{"formula": "zincblende GaP", "case": "Te_P-H_i, charge +1, spin 1/2, about Cs symmetry, nucleus: P with 4 Ga at 2.36 Å, 2.36 Å from the atom with the most spin", "xc": "HSE06", "remark": "this charge is never the stable one; the isotropic part lacks core polarization", "³¹P principal hyperfine coupling constant (smallest in magnitude) [MHz]": 56.6, "³¹P hyperfine parameter A_yy (principal value of intermediate magnitude) [MHz]": 58.4, "largest-magnitude eigenvalue of A(³¹P) [MHz]": 91.6}
{"formula": "zincblende InP", "sg": "F-43m", "case": "O_P-Va_In, charge -1, spin 1/2, about Cs symmetry, nucleus: P with 4 In at 2.56 to 2.57 Å, 4.05 Å from the atom with the most spin", "xc": "HSE06", "remark": "the isotropic part lacks core polarization", "³¹P principal hyperfine coupling constant (smallest in magnitude) [MHz]": 15.4, "³¹P hyperfine parameter A_yy (principal value of intermediate magnitude) [MHz]": 15.9, "largest-magnitude eigenvalue of A(³¹P) [MHz]": 58.8}